Calculated properties

## ordered Mg0.75Cd0.25Te (space group No. 215), Bi incorporated on the Mg sublattice, an ordered alloy, with the pure elements as reservoirs
HSE results
remark: not checked against measurements
formation energy with the Fermi level at midgap: 2.67 eV
most stable charge state with the Fermi level at midgap: 1 e
defect formation energy at the valence band maximum (q = +1): 1.29 eV
defect formation energy at the valence band maximum (q = 0): 3.17 eV
defect formation energy at the valence band maximum (q = -1): 5.47 eV

## tetragonal PbTiO3 (space group P4mm), Li on Pb's site, with the pure elements as reservoirs
r2SCAN with HSE06 band edges results
remark: not checked against measurements
formation energy with the Fermi level at midgap: -1.26 eV
most stable charge state with the Fermi level at midgap: -1 e

## ordered In0.25Al0.75P (space group No. 215), vanadium incorporated on the In sublattice, an ordered alloy, with the pure elements as reservoirs
r2SCAN with HSE06 band edges results
remark: not checked against measurements
formation energy with the Fermi level at midgap: 0.39 eV
most stable charge state with the Fermi level at midgap: 0.00 e

## MgAl2O4 spinel, Mn incorporated on the Al sublattice, with the pure elements as reservoirs
rev-vdW-DF2 with HSE06 band edges results
remark: not checked against measurements
formation energy with the Fermi level at midgap: 3.83 eV
most stable charge state with the Fermi level at midgap: 1 e